[r2SCAN meta-GGA] GdY3RuI5 (P1): B0 = 20 GPa
[r²SCAN+rVV10] K3InAs2 (No. 72): B0 = 19 GPa
[r2SCAN meta-GGA] Mg3Ni2Fe7O15F (No. 160): B0 = 169 GPa
[r2SCAN meta-GGA] Fe5Co4Sn (No. 166): B0 = 190 GPa
[r²SCAN+U] YMoO3 (No. 161): B0 = 165 GPa
[r2SCAN meta-GGA] ZrTiVMn3 (No. 164): B0 = 73 GPa
[r²SCAN+rVV10] GaO (P42/m): B0 = 90 GPa
[r²SCAN+rVV10] CsNdHgTe3 (Cmcm): B0 = 21 GPa
[r²SCAN+U] Mg3Mo2O6 (No. 12): B0 = 148 GPa
[r2SCAN meta-GGA] Ti3V2N5 (No. 194): B0 = 281 GPa
[r2SCAN meta-GGA] pseudobrookite Fe2TiO5: B0 = 188 GPa
[r2SCAN meta-GGA] CdGaAsPo (No. 156): B0 = 46 GPa
[r2SCAN meta-GGA] α-CaAlF5: B0 = 86 GPa
[r2SCAN meta-GGA] MgCuAl4 (Cmcm): B0 = 85 GPa
[r2SCAN meta-GGA] Ti2VCN2 (No. 139): B0 = 281 GPa
[r2SCAN meta-GGA] Al2Ge2O7 (No. 10): B0 = 213 GPa
[r2SCAN meta-GGA] Nb10C7 (No. 12): B0 = 236 GPa
[r²SCAN+U] Ge2MoO6 (C2/c): B0 = 81 GPa
[r²SCAN+U] pyrochlore Lu2V2O7: B0 = 219 GPa
[r2SCAN meta-GGA] Rh40Be19Si21 (No. 123): B0 = 253 GPa
[r²SCAN+U+rVV10] Cr3O8 (No. 12): B0 = 37 GPa
[r2SCAN meta-GGA] TlZn2AuO4 (R-3m): B0 = 133 GPa
[r2SCAN meta-GGA] ScNi3H (No. 194): B0 = 167 GPa
[r2SCAN meta-GGA] BiGaO4 (No. 109): B0 = 170 GPa
[r²SCAN+U] orthorhombic CaVO3 (Pnma): B0 = 186 GPa
[GGA-PBEsol] TiV2Al (I4/mmm): B0 = 153 GPa
[r²SCAN+rVV10] SrB2O3(OH)2 (No. 8): B0 = 102 GPa
[r2SCAN meta-GGA] BeBP3 (No. 109): B0 = 121 GPa
[r²SCAN+U] Li7Mn9Rh7O32 (No. 1): B0 = 131 GPa
[r²SCAN+rVV10] BaBi3 (No. 12): B0 = 31 GPa
[r²SCAN+rVV10] VSCl (No. 12): B0 = 35 GPa
[r2SCAN meta-GGA] Rh3RuO8 (No. 71): B0 = 268 GPa